Calculated properties

Cu2PtCl6 in C2/m was studied in r2SCAN+rVV10, where its density equals 4.31 g/cm³, its energy above competing phases equals 44 meV/atom and its cohesive energy equals 3.16 eV/atom.

Within DFT-PBE, Sm3Ni5Zn in P-3m1 is found to have a density of 9.00 g/cm³ and a states at Fermi level of 0.87 per eV per atom.

CsLiFeS2 in C2/m was studied in DFT-r2SCAN, where its density equals 3.74 g/cm³, its energy above competing phases equals 13 meV/atom and its cohesive energy equals 3.74 eV/atom.

Mg2NiRu3Sn2 in F-43m was studied in DFT-r2SCAN, where its density equals 8.84 g/cm³, its energy above competing phases equals 0 meV/atom, its cohesive energy equals 4.37 eV/atom and its states at Fermi level equals 0.37 per eV per atom.